First-principles data

crystal & symmetry & system & functional & RMS atomic displacement from lattice sites [angstrom] & max. principal strain vs. ideal crystal of equal volume, any cell, ±2 % points [%] \\
\hline
Al & No. 225 & randomly placed Ta atoms on Al sites, concentration of 5.8 per 100 host sites & PBEsol & 0.06 & 0.6 \\
CoAl & Pm-3m & randomly placed Co atoms on Al sites, 2.8 per 100 lattice sites, or 6% of the Al sites, begun with parallel moments & PBEsol & 0.02 & 0.1 \\
NiAl & No. 221 & randomly placed Mg atoms on Al sites, concentration 24% on the aluminum sublattice, 11.8 per 100 sites overall & PBEsol & 0.07 & 0.3 \\
Al3Sc & Pm-3m & randomly placed Zr atoms on Sc sites, 5.8 per 100 lattice sites, or 23% of the Sc sites & PBEsol & 0.01 & 0.1 \\